First-principles data

1. tantalum vanadium oxide Ta₃VO₁₀ (space group No. 25): DFT-PBE lattice parameter a 3.784 Å, length of lattice vector b 7.409 Å, lattice parameter c 6.192 Å, density 7.210 g/cm³, avg. NN distance r_NN 1.890 Å
2. ordered Sc₀.₅In₀.₅N (space group No. 141), at a pressure of 10 GPa: DFT-PBEsol ΔV/V_0 -4.550 %
3. TiPdGe (space group P4/nmm), on the lattice of MoPdGe: DFT-PBEsol D(E) averaged from about 0.2 eV below to about 0.2 eV above E_F 0.798 states/eV per atom
4. Si₃GeSn₂ (space group No. 44), (001)-plane biaxial strain: +2%, cell clamped out of plane: DFT-r2SCAN avg. NN distance r_NN 2.516 Å, shortest bond length from Sn to its first coordination sphere 2.604 Å, longest Sn–X distance (X = first-shell neighbor) 2.776 Å
5. cobalt indium nitride Co₃InN (space group No. 221), lattice parameters set to Co₃CdN values: DFT-PBEsol D(E) averaged from about 0.2 eV below to about 0.2 eV above E_F 0.664 states/eV per atom, electron spin polarization in an energy window around E_F -30.39 %, highest spin magnetic moment among all atomic sites 0.861 μB, unscreened plasma energy averaged over polarisation directions 3.370 eV, orientationally averaged ρλ figure of merit 12.49 10⁻¹⁶ Ω m²
6. KAg₂AsO₄ (space group No. 121), -1.5% [110] uniaxial strain: DFT-PBE average lateral strain 0.724 %
7. TaSi₃C₂Ge₂ (space group No. 8): DFT-PBE atomic volume 14.7 Å³ per atom
8. Ag-In compound AgIn (space group No. 12), (001) biaxial strain, ε = +1.5%: r2SCAN+SOC D(E) averaged from about 0.2 eV below to about 0.2 eV above E_F 0.308 states/eV per atom, mean Fermi velocity ⟨v_F⟩ 12.22 10⁵ m/s, average in-plane stress (tensile positive) 1.238 GPa